formula	space group	case	method	remark	result	experimental value
strontium nitride hydride(11-20) slab	R-3m	13.2 Å film	HISS	-	computed direct gap Eg,dir 1.801 eV	-
iron(III) arsenate	Pmn2_1	-	DFT-HSE06	not the ground state; doubtful: the k-points may have missed a band edge, or a crossing of bands	computed energy gap 3.10 eV	-
strontium gold oxide Sr5Au2O8	I4/mmm	-	DFT-HSE06	doubtful: two programs disagree under PBEsol	E_f -2.01 eV per atom	-
W3SeS5	Cm	-	r²SCAN+D3(BJ)	-	E_f -0.92 eV per atom	-
PdNiIn2 intermetallic	Fm-3m	neutral nickel antisite on the palladium site, 32-atom cell	DFT-PBEsol	-	near-Fermi-level density of states (DOS, window half-width ≈ 0.4 eV) 0.453 states/eV per atom	-
RbK2Bi intermetallic	P-6m2	sodium dopant on a potassium site (next to 3 Bi and 6 K), 1 in 12	MS1	doubtful: it includes the strain energy of another functional's geometry	substitutional energy 0.01 eV	-
WPt9In2	P4/mmm	Zn substituting for Pt (site 1 of 4), 5.56% Zn	DFT-PBEsol	-	near-Fermi-level density of states (DOS, window half-width ≈ 0.4 eV) 0.522 states/eV per atom	-
Y6Rh5Ga	Immm	-	DFT-PBEsol	-	atomic volume 19.8 Å3/atom	-
MgZr2Ir3	P4/mmm	-	rMS-RPBEl	-	near-Fermi-level density of states (DOS, window half-width ≈ 0.2 eV) 0.493 states/eV per atom	-
ordered In0.5Ga0.5S0.5Se0.5	C2/m	neutral oxygen interstitial, 24-atom cell, from the pure elements	r²SCAN+D3(BJ)	-	formation energy E_f -1.14 eV	-
ordered Hf0.5Ti1.5Mn	P4/mmm	-	DFT-PBEsol	-	atomic volume 14.8 Å3/atom	-
indium telluride In7Te10	R32	bismuth dopant on an indium site (site 3 of 3), 1 in 14	TM	doubtful: it includes the strain energy of another functional's geometry	substitutional energy 0.83 eV	-
wolframite-type indium orthotantalate	-	zinc dopant on an indium site, 1 in 4	vdW-DF	-	net magnetic moment of the simulation cell (spin only) 1 μB; maximum spin magnetic moment on a single atom 0.105 μB	-
hafnium zirconium niobium nitride HfZr2NbN4	P4/mmm	(110) surface, 9.0 Å film	DFT-r2SCAN	-	near-Fermi-level density of states (DOS, window half-width ≈ 0.2 eV) 0.307 states/eV per atom	-
U2N2Te(101) slab	I4/mmm	7.3 Å film	DFT-r2SCAN	-	E_surf 1.03 J/m²	-
rock-salt MgSe	Fm-3m	-	SCAN	-	computed widest band gap in the vicinity of the Fermi level 2.414 eV; computed energy gap between occupied and unoccupied states 2.414 eV	MgSe (zincblende, F-43m): band gap = 4.0 eV
lead cadmium tin telluride PbCdSnTe3	P1	neutral cadmium vacancy defect (site 1 of 2), 36-atom cell, from the pure elements	DFT-HSE06	doubtful: it includes the strain energy of another functional's geometry	formation energy E_f 1.15 eV	-
cadmium thallium antimonide Cd3Tl2Sb3	P-1	phosphorus dopant on an antimony site (next to 3 Cd and 1 Sb), 1 in 12	M06-SX	-	computed widest band gap in the vicinity of the Fermi level 0.447 eV; computed energy gap between occupied and unoccupied states 0.447 eV	-
ordered ZnS0.6Se0.4	Imm2	-	Stillinger-Weber (force field)	-	atomic volume 21.2 Å3/atom	-
MnCu2Ga	P4/mmm	neutral Mn-on-Cu antisite, 32-atom cell	DFT-PBEsol	-	near-Fermi-level density of states (DOS, window half-width ≈ 0.4 eV) 0.495 states/eV per atom; spin polarization around the Fermi energy -4.32 %; net magnetic moment of the simulation cell (spin only) 3.388 μB; maximum spin magnetic moment on a single atom 2.919 μB	-
yttrium scandium aluminum oxide Y2ScAlO6	R-3	(11-20) surface, 5.5 Å film	DFT-HSE06	-	IP 7.01 eV	-
HfZrCS(11-20) slab	R3m	8.4 Å film	HISS	-	computed energy gap 0.00 eV	-
La4Rh3 intermetallic	I-43d	neutral rhodium antisite on the lanthanum site, 28-atom cell	DFT-HSE06	-	near-Fermi-level density of states (DOS, window half-width ≈ 0.4 eV) 0.480 states/eV per atom	-
MgLa2Al intermetallic	P4/mmm	(110) surface, 10.7 Å film	DFT-HSE06	doubtful: the cells may differ in a second way, such as a distortion that only some of them made, so their differences needn't come from the stated change	E_vac − EF 2.96 eV	-
Ag3PTe4	Pmn2_1	-	DFT-HSE06	-	computed direct gap Eg,dir 0.743 eV	-
IrCo2Ag intermetallic	R-3m	(11-20) surface, 6.6 Å film	DFT-r2SCAN	-	E_surf 1.86 J/m²	-
magnesium yttrium nickel silicide MgYNi2Si2	P-3m1	-	PBEsol+DMFT	-	max. long-lived d moment (PM state) 0.038 μB; maximum instantaneous local moment of a d shell 0.956 μB; quasiparticle mass enhancement 1.113	-
barium lanthanum oxide Ba4LaO5	I4	(100) surface, 17.1 Å film	DFT-r2SCAN	-	E_surf 0.54 J/m²	-
MnFe2Co8Ni	Cmm2	(010) surface, 5.2 Å film	DFT-HSE06	-	magnetic moment 2.21 μB/atom	-
MgGaNO(100) slab	Pca2_1	8.4 Å film	DFT-HSE06	-	computed direct gap Eg,dir 2.950 eV	-
cupric selenate	C2/c	neutral selenium vacancy defect, 36-atom cell	r²SCAN+D4	-	net magnetic moment of the simulation cell (spin only) 4 μB; maximum spin magnetic moment on a single atom 0.694 μB	-
SrMo6Se8	R-3	P substituting for Se (3-fold site), 1 in 16	DFT-r2SCAN	-	a-axis length 9.627 Å; c 12.14 Å; average nearest-neighbor distance at the 3-coordinate dopant site 2.418 Å; atomic volume change ΔΩ/Ω0 -0.580 %	-